Formula  Space group  System  Functional  Remark  Result
Ru2CoAl3  I4/mmm  Fe substituting for Co, 25% Fe  r²SCAN  -  a-axis lattice constant 4.174 Å; cell parameter along the c axis 17.64 Å; mean dopant-site bond length (CN = 8) 2.637 Å; ΔV_atom/V_atom 1.159 %
cubic CoNiCuSi  F4̄3m, no. 216  -  HISS  doubtful  highest spin magnetic moment among all atomic sites 1.757 Bohr magnetons